Simulation summary

At the rev-vdW-DF2 level, an ordered monolayer of the carboxylic acid C7H5F9O2 (R-COOH → RCOO* + ½ H2, R = 1H,1H,2H,2H-perfluorohexyl) on bare Ir(111) (2.24 molecules per nm², 1 per cell) (remark: not checked against measurements) shows a work function of the surface without the monolayer of 5.79 eV.